Within r²SCAN, a (101)-oriented surface of Ga4HfV2 (I4/mmm, #139) (outermost layer 2 Ga, subsurface V) is found to have a local magnetic moment of the topmost V atoms of 1.81 μB.

Within r²SCAN, a (001)-oriented surface of CeCo2Ge2 (I4/mmm, #139) (outermost layer a half layer of Ce, subsurface Ge) is found to have a local magnetic moment of the topmost Ce atoms of 0.99 μB and a local magnetic moment of the topmost Co atoms of 1.06 μB.

A (100)-oriented surface of L10 iron palladium (P4/mmm, #123) (outermost layer a half layer of Fe, subsurface Pd) was studied in r²SCAN, where its local magnetic moment of the topmost Fe atoms equals 3.25 μB and its local magnetic moment of the topmost Pd atoms equals 0.37 μB.

Within r²SCAN, the (114) surface of D023 MnPd3 (I4/mmm) (ending in MnPd3 over MnPd3) is found to have a local magnetic moment of the topmost Mn atoms of 4.30 μB.

Within r2SCAN+U, a (100)-oriented surface of KO8S2V (C2/m, #12) (outermost layer O, subsurface O) is found to have a local magnetic moment of the topmost V atoms of 1.54 μB.

A (0001)-oriented surface of Co2ITb2 (P6_3/mmc, #194) (outermost layer a half layer of I, subsurface Tb) was studied in r²SCAN (remark: 4f moments left out), where its local magnetic moment of the topmost Co atoms equals 1.64 μB.

A (110)-oriented surface of Ge2MgMnO6 (C2/c, #15) (outermost layer O, subsurface Mn) was studied in r2SCAN+U, where its local magnetic moment of the topmost Mn atoms equals 3.98 μB.

A (100)-oriented surface of S4V5 (I4/m, #87) (outermost layer S, subsurface V) was studied in r²SCAN, where its local magnetic moment of the topmost V atoms equals 1.97 μB.

A (001)-oriented surface of Pd2S4U (I4_1/a, #88) (outermost layer a half layer of Pd, subsurface 2 S) was studied in r²SCAN, where its local magnetic moment of the topmost U atoms equals 0.12 μB.

Within r2SCAN+U, a (001)-oriented surface of AgCrF4 (P2_1/c, #14) (outermost layer F, subsurface F and AgCr) is found to have a local magnetic moment of the topmost Cr atoms of 2.31 μB.

Within r2SCAN+U, the (011) surface of Li2Mn(SO4)2 (P21/c) (ending in O over Li, O, S and O) is found to have a local magnetic moment of the topmost Mn atoms of 4.19 μB.

Within r²SCAN, a (131)-oriented surface of IrMn5 (Cmmm, #65) (outermost layer IrMn5, subsurface IrMn5) is found to have a local magnetic moment of the topmost Mn atoms of 3.96 μB.